compound & symmetry & case & theory & remark & result & expt. \\
\hline
rhombohedral GaInTeSe & R3m, #160 & (0001) facet & r²SCAN & - & specific surface energy 0.0 J/m² & - \\
orthorhombic InAuSiTe$_{4}$ & P222, #16 & - & r²SCAN & - & magnetization M 0.0 μB/atom & - \\
tetragonal Al$_{4}$Mn$_{4}$Si$_{3}$ & I4/mmm, #139 & - & r²SCAN & - & shear elastic modulus 123 GPa; Young's modulus E 291 GPa & - \\
tetragonal Be$_{3}$Au$_{4}$ & I4/mmm, #139 & - & r²SCAN & - & formation energy from the elements -0.1 eV per atom & - \\
monoclinic AlMnBaF$_{7}$ & C2/c, #15 & - & r2SCAN+U & - & formation energy from the elements -3.8 eV per atom & - \\
monoclinic ZrHfS$_{6}$ & Pm, #6 & - & HSE06+D3 & - & calculated energy gap 1.9 eV & - \\
monoclinic SrCs$_{2}$SiS$_{4}$ & P2$_{1}$/c, #14 & - & HSE & - & calculated energy gap 4.6 eV & - \\
rhombohedral Sn$_{3}$RhCo$_{3}$Ge$_{3}$Te$_{6}$ & R$\bar{3}$, #148 & (31$\bar{4}$2) facet, nonmagnetic calculation & r²SCAN & - & specific surface energy 0.8 J/m² & - \\
MnP-type WP & Pnma & - & the bands' velocities (r2SCAN, with PBEsol's spin-orbit correction) & - & plasma frequency ω$_{p}$ (r²SCAN, with any spin-orbit correction) 3.55 eV & - \\
tetragonal ZnMgO$_{2}$ & P$\bar{4}$m2, #115 & - & HSE & - & calculated energy gap 3.7 eV & Mg0.5Zn0.5O (alloy): band gap = 4.5 eV (film, metastable solid solution) \\
tetragonal ZnSnN$_{2}$ (zinc tin nitride) & P$\bar{4}$m2, #115 & (112) facet & r²SCAN & - & specific surface energy 1.7 J/m² & - \\
rhombohedral Ni$_{3}$MgO$_{7}$ & R$\bar{3}$, #148 & - & HSE & - & calculated energy gap 2.9 eV & - \\
monoclinic TiP$_{2}$O$_{7}$ (titanium pyrophosphate) & P2$_{1}$/c, #14 & - & r2SCAN+rVV10 & - & shear elastic modulus 47 GPa; Young's modulus E 97 GPa & - \\
triclinic GeNbCl$_{5}$F$_{3}$ & P$\bar{1}$, #2 & - & HSE & - & calculated direct band gap 2.33 eV & - \\
HgCdZn2S4 & I-42m & - & r²SCAN & - & CB to CB+1 separation ΔE at the CBM k-point 2.55 eV; closest approach in energy of the top valence band to the next lower band around the VBM 0.00 eV; lowest hole effective mass in any crystal direction 0.65 mₑ; largest principal effective mass of holes 0.80 mₑ; absolute VBM offset between spin channels 0.00 eV; energy separation between the highest and second-highest valence bands at the VBM k-point 0.00 eV & - \\
HfAl4C4 & P-3m1 & - & r²SCAN & - & theoretical density 5.30 g/cc; energy relative to the most stable decomposition products 15 meV/atom; crystal binding energy relative to isolated atoms 6.11 eV per atom; D(E$_{F}$) 0.04 per eV per atom & - \\
monoclinic TiAl$_{9}$Cu$_{5}$S$_{20}$ & C2/m, #12 & (20$\bar{3}$) facet & r²SCAN & - & specific surface energy 0.6 J/m² & - \\
pyrochlore cadmium pyroniobate & - & - & r²SCAN & - & calculated direct band gap 3.01 eV & - \\
Nb2BC & Cmcm & spin-orbit: if heavy & phonons alone in r2SCAN, at 300 K & - & resistivity due to electron-phonon scattering at 300 K 28.71 μΩ cm; electron mean free path λ at 300 K (r2SCAN, with any SOC correction) 5.4 nm & - \\
orthorhombic Ag$_{3}$MgSc$_{4}$ & Pmmm, #47 & - & r²SCAN & - & phonon-limited resistivity at 300 K along the most conductive direction (r2SCAN) 31.03 μΩ cm & - \\
Mg7TiNbO6N3 & P3m1 & - & r²SCAN & - & volume 10 Å³ per atom & - \\
(NH4)3RbGe4Br12 & P1 & - & r2SCAN+rVV10 & - & volume 21 Å³ per atom & - \\
monoclinic AgTe$_{7}$ & C2, #5 & - & HSE & - & calculated direct band gap 0.92 eV & - \\
hexagonal ZnSc$_{2}$B$_{6}$ & P6/mmm, #191 & temperature: 300 & PET-OMAD, anharmonic (SCPH), static frequency at 300 K, on a structure that the potential relaxed and DFT didn't & - & static ω(Γ) of the lowest optical branch at T = 300 K (SCPH, MLIP) 98 cm^-1 & - \\
NaSr2LuSi2O8 & P21/c & - & r²SCAN & - & volume 13 Å³ per atom & - \\
KAlO2 & Pbca & (021) surface & r2SCAN+rVV10 & - & specific surface energy 1.5 J/m² & - \\
orthorhombic TaO$_{2}$Br (tantalum dioxybromide) & Cmcm, #63 & - & r²SCAN & - & volume 20 Å³ per atom & - \\
chalcopyrite AGSe & I$\bar{4}$2d, #122 & - & r2SCAN+rVV10 & - & bulk modulus K 60 GPa & bulk modulus = 65 GPa (chalcopyrite) \\
orthorhombic RhPO$_{4}$ (rhodium phosphate) & Imma, #74 & - & r²SCAN & - & volume 12 Å³ per atom & - \\
SnGe5Si4 & I-4 & temperature: 300 & r²SCAN & - & κ$_{L}$ along the highest-κ direction at 300 K (r2SCAN, BTE) 39.16 W/(m·K); mean κ$_{lat}$ at 300 K with no phonon–isotope scattering (r2SCAN phonon BTE) 46.23 W/(m·K); 4-phonon to total scattering rate ratio for heat-carrying modes (phonon BTE, r2SCAN, 300 K) 7.3 %; MFP below which phonons contribute 50% of κ$_{lat}$ at 300 K (r²SCAN, BTE) 677.2 nm; a-axis lattice thermal conductivity at 300 K (r2SCAN, phonon BTE) 39.16 W/(m·K); lattice thermal conductivity along the b axis at 300 K (BTE, r2SCAN) 39.16 W/(m·K) & - \\
ZrTeSe2 & Pmn21 & - & r2SCAN+rVV10 & - & volume 26 Å³ per atom & - \\
BiP & C2/m & (20-1) surface & GGA-PBEsol & perhaps lowered by a distortion & specific surface energy 0.2 J/m² & - \\